Computed values

At the GGA-PBEsol level, a Sb_{Cd} center in SnCdSe2 (P4/mmm, tetragonal) (1 in 8) shows a ΔE_sub of 0.99 eV.

At the DD-PBE0 level, a neutral Cl_{i} center in RbLiTeCl6 (P312, trigonal) (27-atom cell) (remark: doubtful) shows a theoretical maximum bandgap in the neighbourhood of the Fermi energy of 3.664 eV.

According to LDA, the (010) facet of ZrCoSi (Pnma, orthorhombic) (7.6 Å film) has a theoretical band gap of 0.00 eV.

At the rev-vdW-DF2 level, a Ti_{Ba} center in B8 BaO (1 in 18) (remark: doubtful: it includes the strain energy of another functional's geometry) shows a ΔE_sub of 1.90 eV.

At the r²SCAN level, the (010) facet of MnFe2Co8Ni (Cmm2, orthorhombic) (15.7 Å film) (remark: doubtful: it includes the strain energy of another functional's geometry) shows a surface energy σ of 2.18 J/m².

According to r²SCAN, MgCd3Hg4Te8 (Pm, monoclinic) has a unit-cell parameter a of 8.000 Å, a cell length b of 4.636 Å and a lattice parameter c of 15.20 Å.

According to HSE06, a neutral In_{Pd} center (site 1 of 2) in CaPd6In6 (C2/m, monoclinic) (26-atom cell, from the pure elements) (remark: doubtful: it includes the strain energy of another functional's geometry) has a defect formation energy of 0.79 eV.

According to MEAM (force field), Pd7Ni5 (C2/m, monoclinic) has a cell volume per atom of 13.4 Å³/atom.